Relaxed structures from a DFT study of the reaction CH3OH* → CH2OH* + H* on Rh(111) precovered with 3.0 PF3 per nm²

They can include metastable forms and reference structures, such as a clean host or a free molecule. Learned potentials proposed many of the starting structures, and made any amorphous part.

A slab (F9P3Rh64), relaxed in rev-vdW-DF2 with the first 32 atoms held:
76
Lattice="10.7803 0 0 -5.3901 9.336 0 0 0 25" pbc="T T F"
Rh 0 1.556 6
Rh 2.695 1.556 6
Rh 5.39 1.556 6
Rh 8.085 1.556 6
Rh -1.347 3.89 6
Rh 1.347 3.89 6
Rh 4.043 3.89 6
Rh 6.738 3.89 6
Rh -2.695 6.224 6
Rh 0 6.224 6
Rh 2.695 6.224 6
Rh 5.39 6.224 6
Rh -4.043 8.558 6
Rh -1.348 8.558 6
Rh 1.348 8.558 6
Rh 4.043 8.558 6
Rh 1.347 0.778 8.2
Rh 4.043 0.778 8.2
Rh 6.738 0.778 8.2
Rh 9.433 0.778 8.2
Rh 0 3.112 8.2
Rh 2.695 3.112 8.2
Rh 5.39 3.112 8.2
Rh 8.085 3.112 8.2
Rh -1.347 5.446 8.2
Rh 1.347 5.446 8.2
Rh 4.043 5.446 8.2
Rh 6.738 5.446 8.2
Rh -2.695 7.78 8.2
Rh 0 7.78 8.2
Rh 2.695 7.78 8.2
Rh 5.39 7.78 8.2
Rh 2.686 0.001 10.36
Rh 8.086 0 10.361
Rh 10.777 0.004 10.381
Rh -1.347 2.339 10.38
Rh 1.333 2.339 10.379
Rh 4.027 2.343 10.363
Rh 6.742 2.343 10.362
Rh -2.693 4.678 10.379
Rh -0.004 4.67 10.359
Rh 2.685 4.678 10.379
Rh 5.385 4.675 10.36
Rh -1.355 6.997 10.378
Rh 1.343 6.997 10.38
Rh 4.037 7.005 10.381
Rh 6.731 7.005 10.382
Rh -0.005 9.328 10.362
Rh 2.707 1.56 12.525
Rh 5.382 1.561 12.521
Rh 8.055 1.562 12.528
Rh -1.358 3.898 12.528
Rh 1.336 3.894 12.525
Rh 4.045 3.877 12.527
Rh 6.717 3.882 12.524
Rh -0.008 6.229 12.528
Rh 5.383 6.224 12.527
Rh -4.048 8.568 12.527
Rh -1.351 8.579 12.526
Rh 1.327 8.582 12.525
Rh 4.025 8.566 12.524
Rh -0.009 1.56 12.706
Rh -2.703 6.23 12.704
Rh 2.689 6.227 12.706
P -0.023 1.559 14.843
P -2.714 6.24 14.842
P 2.684 6.231 14.843
F 10.087 0.358 15.616
F 1.343 1.583 15.629
F -0.735 2.735 15.619
F 2.011 5.034 15.62
F 7.394 5.047 15.622
F 4.056 6.246 15.623
F -1.343 6.261 15.623
F -3.416 7.423 15.614
F 1.986 7.41 15.622
